Calculated properties

ωB97M(2)//PBE0-D3(BJ) gives the gas-phase reaction GeH3(SMe) → GeH2 + MeSH (remark: not checked against measurements) a ΔH‡ (298 K), one step of 206.3 kJ mol⁻¹. DFT-r2SCAN predicts that the vacancy–vacancy complex (Vac_O–Vac_Hf) in baddeleyite-type hafnium oxide (charge -2, on the O site with 3 Hf at 2.04 to 2.14 Å, atom: Hf with 7 O at 2.00 to 2.34 Å, 3.3 Å from the defect) has a ground-state partial charge on hafnium from Bader analysis of 2.63 e and a change in Hf Bader charge relative to the perfect crystal of -0.02 e. r2SCAN+rVV10 predicts that the reaction P-O + NH3 → P-NH2 + H-O of one molecule with one P-O bond in Si₃₂P₄O₇₄ model of phosphosilicate glass with one phosphorus atom per eight silicon atoms (attack on the P of an PO4 unit at one 1.58 Å bond chosen for a low saddle point, leaving O shared by 2 P with a bridging angle of 132°) (remark: the glass is a bond-switching model) has a ZPE-corrected minus uncorrected reaction energy (both measured from the free gas and the empty glass) of 0.10 eV. HSE06 ΔSCF on r2SCAN+rVV10 geometries gives a C atom (in C8H19HfN2; bonded to H, N, C and Hf) of the adsorbed product of the step O-Hf(NEt2)3* → O-Hf(NEt2)(NEtCHMe)* + HNEt2 (earlier: Hf(NEt2)4 binds at O-H and loses NEt2 as HNEt2) on α-cristobalite SiO2(101) with 4.9 single silanols per nm² (coverage 0.61 per nm²) (remark: not checked against measurements; the product may have lower forms) a core-level C 1s binding-energy shift (relative to C bonded to 2 H, N and C in gaseous Hf(NEt2)4) of -1.80 eV. scalar-relativistic r2SCAN gives an isolated pair of neutral Ag and Cs atoms (lowest electronic state found, relative to the separate atoms) (remark: not checked against measurements) an interaction potential at an internuclear distance of 0.8 Å of 719.3 eV, an interaction potential at an internuclear distance of 0.9 Å of 457.1 eV, an interaction potential at an internuclear distance of 1 Å of 287.8 eV, an interaction potential at an internuclear distance of 1.1 Å of 182.3 eV, an interaction potential at an internuclear distance of 1.2 Å of 116.9 eV and an interaction potential at an internuclear distance of 1.3 Å of 76.12 eV. LC-ωPBE-D3(BJ)/SMD//B3LYP-D4 predicts that the aqueous cleavage of the Si-N bond of Si(NH2)3-NH2 (a cluster model of silicon nitride) by H2O2 (keeping its O-O bond) (3 additional explicit water molecules, 1 M etchant, associative mechanism) (remark: this method missed its lab check; the change with temperature is unreliable; ωB97M-V's Si-N barriers are far below those from measured etch rates) has a log10 of the reaction rate per bond in 1/s from the Eyring equation at 80 °C with 1 M etchant of 3.9. r2SCAN+rVV10 gives wurtzite AlN with In on 33.3% of the cation sites ((0001) film at +2% biaxial strain, one quasi-random Al32In16N48 cell, single domain) (remark: this method missed its lab check) an effective piezoelectric coefficient d33,f of a clamped film along the film normal of 5.80 pm/V. RPBE//rev-vdW-DF2 gives Ir(CH₂CHCH)(CO)₃_ads on iridium (211) (remark: the same calculation in rev-vdW-DF2 missed its lab check; some starts fell apart, so it may be short-lived) a ΔE_form (ref. Ir(s), CH₄(g), H₂O(g), H₂(g)) of 7.79 eV. ωB97M-V//ωB97X-D3(BJ) predicts that the gas-phase ion-pair formation e⁻ + Si(NC4H8) → Si⁻ + NC4H8⁺ (rearranged) + e⁻ (ligand: pyrrolidino) (remark: not checked against measurements) has a thermochemical threshold Eth(0 K) of 7.79 eV. r2SCAN+rVV10 with HSE06 band edges gives substitutional B on the As site in monoclinic arsenic triselenide (C2/m) (at the 4i position with 6 Se nearest neighbours, average bond length 2.69 Å, under the growth conditions giving the lowest formation energy, Δμ(B) = -0.44 eV, Δμ(As) = -0.26 eV vs. the elemental references) (remark: not checked against measurements) a formation energy E_f of the defect with charge 0 for a Fermi level at the top of the valence band of 0.79 eV, a formation energy E_f of the defect with charge -1 for a Fermi level at the top of the valence band of 2.10 eV, a formation energy E_f of the defect with charge -2 for a Fermi level at the top of the valence band of 2.42 eV and a ΔHf (EF = E_VBM + Eg/2) of 0.79 eV. HSE06 ΔSCF on r2SCAN geometries predicts that a Ga atom (with a share of the trapped electrons; neighbours O at 1.81, 1.83 and 1.97 Å; nearest metal Ga at 2.46 Å; 2.46 Å from the defect) at interstitial H (charge -1; as a hydroxyl; nearest metals Zn at 2.4 Å, Ga at 2.5 Å, In at 2.5 Å, In at 2.8 Å and Ga at 3.2 Å) in low-density amorphous InGaZnO₄ (5.53 g/cm³) (remark: not checked against measurements; a learned potential made the glass; metals trap two of the electrons, and in HSE06 such forms are almost never as stable as charge +1; includes a lasting rearrangement of the glass; without the cell's charged background, about 0.2 eV higher per unit of positive charge) has a Ga 2p BE shift vs. mean Ga BE of the defect-free film of -0.26 eV. HSE06 on r2SCAN geometries predicts that an O atom (bonded to 3 In at 2.05 to 2.15 Å) in amorphous In-Ga-Zn-O (In:Ga:Zn = 10:1:1) (defect-free, melt-quenched sample 2) (remark: such values missed their lab check; a learned potential made the glass) has a NQCC C_Q for ¹⁷O of 5.16 MHz.